First-principles data

marrite (AgPbAsS3), (001)-oriented surface, film thickness 7.3 Å
functional: GGA-PBEsol
electron affinity: 3.86 eV

Mg2SnSiAs4 (space group I-4), (100) surface, 9.0 Å film
functional: HSE
electron affinity: 3.63 eV